Compound, Space group, Case, Functional, Result
α-titanium monoxide, -, (20-1) slab, GGA-PBEsol, surface energy σ 1.4 J/m2
antiperovskite Mn3HgN, Pm-3m, -, r²SCAN, FM stabilisation energy against the most favourable competing order -29 meV per magnetic atom